With HSEsol, we obtain for RaTi2O5 (Pnma) an E_f of -3.3 eV per atom.
With r2SCAN+rVV10, we obtain for La6RuBi2 (P-62m) an average volume per atom of 32 Å³ per atom.
With DFT-HSE06, we obtain for BaCa2O3 (P-3m1) a calculated Eg of 3.9 eV.
Calculations on K2Te(1 1 1) surface (Fm-3m) with r2SCAN+rVV10 yield an electron affinity (semilocal DFT) of 1.23 eV and an ionization energy (IE) calculated with a semilocal XC functional of 3.76 eV.
With DFT-r2SCAN, we obtain for Mg2CdSeS2 (Cmc2_1) an average volume per atom of 25 Å³ per atom.
Calculations on Y2AgS (Cmcm) with DFT-r2SCAN yield an incompressibility of 82 GPa.
Calculations on Mn2Fe3Ge (I4_1/amd) with DFT-r2SCAN yield a largest atomic magnetic moment of 3.34 μ_B, a saturation magnetisation μ_0M_s of 2.20 T, an absolute DOS spin polarization at EF of 13 % and an energy change from FM to the most stable non-FM ordering of 59 meV per magnetic atom.
Calculations on La2Ni2Cd (P4/mbm) with r2SCAN+rVV10 yield an incompressibility of 67 GPa.